Calculated properties

Calculations on Cs3O (P6_3/mcm, hexagonal) with r2SCAN+D3 yield a ρ_calc of 2.78 g/cm³, an energy relative to the most stable decomposition products of 0 meV per atom and a DOS(EF) of 0.48 per eV per atom.

Calculations on Ir3O7 (P4_2/mnm, tetragonal) with r2SCAN yield a ρ_calc of 10.40 g/cm³, an energy relative to the most stable decomposition products of 46 meV per atom, an E_coh per atom of 4.94 eV per atom and a DOS(EF) of 0.51 per eV per atom.

With r2SCAN, we obtain for BaGeC (Immm, orthorhombic) a ρ_calc of 4.96 g/cm³, an energy relative to the most stable decomposition products of -15 meV per atom, an E_coh per atom of 5.01 eV per atom and a DOS(EF) of 0.24 per eV per atom.

With r2SCAN, we obtain for Ti12O23(O2) (Cm, monoclinic) a ρ_calc of 3.76 g/cm³, an energy relative to the most stable decomposition products of 38 meV per atom and an E_coh per atom of 6.64 eV per atom.